DFT results

La6ZrO12 (R-3); r2SCAN; atomic volume 16.4 Å³/atom
Tl2Ba(SeO3)2 (R-3m); r2SCAN+rVV10 shifted to the HSE06 gap; RI (long-wavelength limit) 1.73; clamped-ion dielectric permittivity ε(∞) 2.98; refractive index at 589 nm 1.76; optical anisotropy Δn in the long-wavelength limit 0.065; birefringence (λ = 589 nm) 0.067; V_d 27
Ba3Pd9SbP2 (P-3m1); r2SCAN; DOS(E_F) 0.54 per eV per atom
cesium molybdenyl iodate (Pna2_1); r2SCAN; Bader partial charge averaged over Cs sites 0.92 e; Bader partial charge averaged over Mo sites 2.80 e; Bader partial charge averaged over I sites 2.71 e; Bader partial charge averaged over O sites -1.07 e
CaCuSi4O10 (P4/ncc); r2SCAN; bulk-to-shear modulus ratio 2.62; v_l 7.34 km s⁻¹; speed of sound (transverse waves) 3.69 km s⁻¹; average sound velocity 4.14 km s⁻¹; Debye temperature θ_D 529 K; minimum lattice thermal conductivity 1.5 W m⁻¹ K⁻¹
Fe2Ir (Cmcm); r2SCAN; Bader volume averaged over Fe sites 10.6 Å^3; Bader volume averaged over Ir sites 18.0 Å^3
Sr3Al2Sn4 (C2/m); r2SCAN; shear elastic modulus 24.4 GPa; tensile modulus 61.1 GPa; Poisson ratio (ν) 0.25; crystal density 4.91 g/cm^3; bulk modulus −V(∂P/∂V) 40.3 GPa; universal anisotropic index 0.91
Mg4VPd15 (P4/mmm); r2SCAN; closest Pd–Pd contact distance 2.71 Å; V–Pd nearest-neighbor distance 2.71 Å; Mg–Pd nearest-neighbor distance 2.77 Å